First-principles data

Compound & Symmetry & System & Theory & Result \\
\hline
tetragonal PbGeTe$_6$ & P4/mmm, No. 123 & - & SG4 & volume 30 Å³/atom \\
tetragonal Mg$_7$Au$_2$In & I4/mmm, No. 139 & neutral Mg on the Au site, 50-atom simulation cell, with respect to the elemental phases & GAM & defect formation energy 1.5 eV \\
BaPdNiGa & R3m & (11-20) surface, 8.6 Å film & vdW-DF-cx & density of states within about 0.2 eV of the Fermi level 0.569 states/eV per atom \\
rhombohedral Ir$_3$Co$_2$ (10-11) surface & R-3m, No. 166 & t$_{film}$ = 6.9 Å & r²SCAN & mean distance to the nearest neighbour 2.504 Å; distance between the film's outermost nuclei 5.926 Å; shortest distance between two atoms 2.435 Å \\
trigonal Ti$_3$VC$_2$P$_2$ (11-20) surface & P3m1, No. 156 & t$_{film}$ = 7.8 Å & GGA-PBEsol & work function 4.1 eV \\
monoclinic Lu$_2$Zr$_2$O$_7$ (1 1 0) surface & C2/m, No. 12 & t$_{film}$ = 10.9 Å & r²SCAN & electron affinity 2.8 eV \\
Zr2ZnAl & I4/mmm & Ga substituting for Al, 1 in 8 & PET-OMat-S (machine-learned potential) & substitution energy -0.2 eV \\
tetragonal Pd$_5$Zn$_4$Al & P4/mmm, No. 123 & - & PET-OMat-S (machine-learned potential) & lowest optical phonon at the zone centre (negative if imaginary) 57.85 cm⁻¹ \\
HfNbSn & I4/mmm & (001) surface, 7.6 Å film & r²SCAN & mean distance to the nearest neighbour 2.866 Å; distance between the film's outermost nuclei 4.592 Å; shortest distance between two atoms 2.866 Å \\
tetragonal Ti$_3$MnPt$_{12}$ & P4/mmm, No. 123 & neutral vacancy on the Ti sublattice (site 1 of 2), 32-atom supercell & GGA-PBEsol & density of states within about 0.4 eV of the Fermi level 0.625 states/eV per atom; spin polarisation near the Fermi level 12.57 %; net spin moment of the cell 8.977 μB; largest spin moment on one atom 3.941 μB \\
cubic NbMo$_3$ (1 1 0) surface & Fm-3m, No. 225 & t$_{film}$ = 8.9 Å & HSE12s & calculated band gap 0.0 eV \\
Zr3NbCu2 & P4/mmm & neutral Cu vacancy, 24-atom cell, from the pure elements & r²SCAN+SOC & defect formation energy 1.3 eV \\
cubic HfPtNiZn & F-43m, No. 216 & Ti at the Hf position, x_Ti = 25% & GGA-PBEsol & density of states within about 0.4 eV of the Fermi level 0.617 states/eV per atom \\
CdPo & F-43m & (110) surface, 14.2 Å film & LDA & electron affinity 4.6 eV \\
monoclinic Sn$_2$Te & P2$_1$/m, No. 11 & - & HSE & calculated band gap 0.0 eV \\
trigonal Nb$_4$Al$_2$CN & P-3m1, No. 164 & - & WC & density of states within about 0.4 eV of the Fermi level 0.374 states/eV per atom \\